[PBE0-D3(BJ)/SMD//B3LYP-D4] reaction of the HF2⁻ anion with SiH2(GeH3)–GeH3 (model compound for SiGe) that cleaves the Si–Ge linkage in water, associative pathway, 4 additional explicit waters, etchant concentration 1 mol/L (remark: this method missed its lab check; in ωB97M-V/SMD it lies below a neighboring minimum, so is no barrier from that side): TS4 Gibbs energy ΔG referenced to the separate reactants at 25 °C (transfer of hydrogen) = 68.6 kJ mol⁻¹
[r2SCAN on r2SCAN+rVV10 geometries] amorphous Sc2O3 network, reaction Sc-O + HF → Sc-F + H-O of one molecule with one Sc-O bond, at one 2.45 Å bond picked as typical, with the attacked Sc bonded to 7 O, and the leaving O to 5 Sc at angles of 89°, 89°, 92° and 155° to the bond (remark: the same calculation in r2SCAN+rVV10 missed its lab check on reaction energies; a learned potential made the glass; other bonds change too; the search is unsure in glasses with a metal; the molecule falls apart with no barrier; the attacked bond doesn't fully break): reaction energy relative to the gas-phase molecule and the pristine glass (negative = exothermic) = 0.11 eV
[HSE06 on r2SCAN geometries] amorphous multicomponent oxide with In, Ga and Zn cations in a mole ratio of 1:1:4, O atom (bonded to 2 Ga and 1 Zn; 3.04 Å from the defect) at an O vacancy with one H 3.4 Å away (charge -1; as H on metal; the missing O was bonded to 1 Ga and 2 Zn; the metals nearest to the vacant site are Zn at 1.6 Å, Zn at 1.7 Å, Zn at 2.1 Å, Zn at 2.2 Å and Zn at 3.3 Å) (remark: such values missed their lab check; a learned potential made the glass; it may ionize in a larger cell; metals trap two of the electrons, and in HSE06 such forms are almost never as stable as charge +1; includes a lasting rearrangement of the glass): C_Q(¹⁷O) = 4.79 MHz
[r2SCAN molecular dynamics] initially bare β-Si3N4(10-10), then modified (2 N replaced by 3 O: 3.0 per nm²), recoil ejection of Si from the surface, kick along the outward normal to the Si atom, which has 1 Si-N and 3 Si-O bonds to the surface and lies 1.04 Å below the highest atom, 1.32 nm² cell at 0 K, one trajectory after a recoil of 22.08 eV: magnetisation integrated within the Si's atomic spheres at t = 42.68 fs = 0.30 μ_B, magnetisation integrated within the Si's atomic spheres at t = 54.22 fs = 0.36 μ_B, magnetisation integrated within the Si's atomic spheres at t = 67.65 fs = 0.44 μ_B, magnetisation integrated within the Si's atomic spheres at t = 82.33 fs = 0.50 μ_B
[HSEsol] magnesium oxide, sodium substitutional on magnesium complexed with a sodium substitutional on magnesium (Na(Mg)–Na(Mg)), lowest-energy configuration for each charge state (remark: not checked against measurements): (0/−) charge transition level above the VBM = 0.50 eV, pressure coefficient of the (0/-1) transition level relative to the valence band maximum = -1 meV/GPa, shift per unit pressure of the (0/-1) trap depth measured from the conduction band edge, E_C − E_T = 64 meV/GPa
[r2SCAN+rVV10] amorphous InGaZnO4 slab bearing 6.9 OH per square nanometer of surface, band of the rock of CH3 bonded to Ga (the higher in wavenumber of 2 such; 2 modes per cell) at the reacting site before the step O-GaMe2* + H2O → O-GaMe(OH)* + CH4 (earlier: GaMe3 binds at O-H and loses Me as CH4), computational cell 1.2 nm² in area (remark: not checked against measurements; one small patch, and a learned potential made the glass): IR band intensity per simulation cell (electric field along the surface normal) = 25 km/mol
[LAK on r2SCAN geometries] amorphous multicomponent oxide with In, Ga and Zn cations in a mole ratio of 2:1:3, In atom (with a share of the trapped electrons; neighbours O at 2.07, 2.24, 2.24 and 2.61 Å; nearest metal Zn at 2.80 Å; 2.66 Å from the defect) at interstitial H (charge -1; as a hydroxyl; nearest metals Zn at 2.5 Å, In at 2.7 Å, Zn at 2.7 Å, Zn at 2.8 Å and In at 3.1 Å) (remark: such values missed their lab check, which had only other elements; a learned potential made the glass; metals trap two of the electrons, and in HSE06 such forms are almost never as stable as charge +1; includes a lasting rearrangement of the glass): ¹¹⁵In quadrupolar coupling constant C_Q = -397 MHz, asymmetry η_Q of the quadrupole coupling tensor = 0.12
[harmonic transition-state theory on RPBE//rev-vdW-DF2] reaction Ru(CH3)Cp(CO)2* → Ru(CH3)Cp(CO)* + CO* on Ru(0001) precovered with 6.3 CH3 per nm², slab area 1.59 × 10⁻¹⁴ cm² per cell (remark: the layer rearranges into a higher form than its reference, and a lower one may exist; the search may have missed a lower arrangement of the layer; may be too fast, as any rise to the separated fragments isn't counted; the reactant is unbound in this method, so this means little): log₁₀ of the forward rate constant k_f (s⁻¹) at 200 °C = 10.2, log₁₀ of the forward rate constant k_f (s⁻¹) at 300 °C = 10.6, log₁₀ of the forward rate constant k_f (s⁻¹) at 400 °C = 10.9
[rev-vdW-DF2] CH3NH2* → CH2NH2* + H* on the Al-terminated D0₂₃ ZrAl3(110) surface (remark: this method missed its lab check): activation energy from the adsorbed reactant = 1.54 eV, transition-state energy referenced to the vapor-phase reactant = 0.40 eV
[LAK ΔSCF on r2SCAN geometries] amorphous multicomponent oxide with In, Ga and Zn cations in a mole ratio of 1:1:2, O atom (of a hydroxyl; neighbours Zn at 1.90 Å (which has 4 O), Zn at 2.03 Å (4 O), Zn at 2.19 Å (4 O); H at 1.001 Å; 1.0 Å from the defect) at interstitial H (charge -1; as a hydroxyl; nearest metals Zn at 2.4 Å, Zn at 2.5 Å, Zn at 2.6 Å, Zn at 2.7 Å and In at 2.8 Å) (remark: a learned potential made the glass; it may ionize in a larger cell; metals trap two of the electrons, and in HSE06 such forms are almost never as stable as charge +1; without the cell's charged background, about 0.2 eV higher per unit of positive charge): O 1s core-level shift (CLS) from the mean O binding energy in the pristine film = 0.52 eV
[r2SCAN+rVV10] hydroxylated monoclinic HfO2(-111), with 2.3 terminal OH and 2.3 bridging OH per nm², reaction O-H* + Sb(OEt)3 → O-Sb(OEt)2* + EtOH (first ligand exchange), 1.31 nm² cell (remark: crowded by its periodic images; other bonds change too; the saddle may be that of another motion): net charge of the reacting H atom from Bader analysis of the transition state = 0.62 e, net charge of the reacting Sb atom from Bader analysis of the transition state = 1.95 e
[HSE06] magnesium zinc selenide MgZn3Se4 (P-43m), rhodium substitutional on zinc (Rh(Zn)), ordered alloy (remark: less sure for a partly filled d or f shell; the host's gap may be too narrow): (+/0) charge transition level above the VBM = 0.39 eV, (+/0) charge transition level below the CBM = 2.25 eV, (0/−) charge transition level above the VBM = 2.07 eV, (0/−) charge transition level below the CBM = 0.57 eV